{"compound": "Cu3VS3Se", "space_group": "R3m", "method": "DFT-PBEsol", "long-wavelength refractive index (mean over directions)": 2.813}
{"compound": "magnesium zinc selenide MgZn₂Se₃", "space_group": "P3m1", "method": "DFT-PBEsol", "long-wavelength refractive index (mean over directions)": 2.544}